Calculated properties

Within PET-OMat-S (machine-learned potential), a neutral vacancy on the Cu sublattice (VCu) (next to 2 Al and 10 Cu) in intermetallic Cu7Al (Fm-3m) (copper-rich, 32 atoms/cell) is found to have a formation energy of 1.06 eV. Within r²SCAN, neutral interstitial N (N_i) in platinum thallium phosphide (Pt5TlP) (P4/mmm) (vs. pure elements, 28 atoms/cell) is found to have a formation energy of 2.77 eV. Neutral antisite Ga on the Se sublattice (GaSe) (site 1 of 2) in Y6GaAs2Se3 (C2/m) (vs. pure elements, 36 atoms/cell) was studied in PET-OMAD-S (machine-learned potential), where its formation energy equals 3.12 eV. Within HSE06, a neutral vacancy on the Ir sublattice (VIr) (site 2 of 3) in intermetallic La2Ir4CuGa3 (P-4m2) (vs. pure elements, 30 atoms/cell) (remark: doubtful: it includes the strain energy of another functional's geometry) is found to have a formation energy of 1.64 eV. A neutral vacancy on the Sb sublattice (VSb) (site 7 of 7) in indium gallium antimonide (In4Ga3Sb7) (Imm2) (vs. pure elements, 28 atoms/cell) was studied in LDA (remark: doubtful: it includes the strain energy of another functional's geometry), where its formation energy equals 2.55 eV. Within HSE06, a neutral Ti vacancy in TiNb4C4 (I4/m) (36-atom cell, from the pure elements) (remark: doubtful: it includes the strain energy of another functional's geometry) is found to have a formation energy of 3.96 eV. Neutral interstitial H (H_i) in calcium scandium zirconium nitride (CaSc2Zr3N6) (P-1) (vs. pure elements, 36 atoms/cell) was studied in HSE06 (remark: doubtful: it includes the strain energy of another functional's geometry), where its formation energy equals 1.06 eV. A neutral vacancy on the Ta sublattice (VTa) in intermetallic TaWCr2 (P4/mmm) (vs. pure elements, 32 atoms/cell) was studied in SevenNet-l3i5 (machine-learned potential), where its formation energy equals 2.58 eV.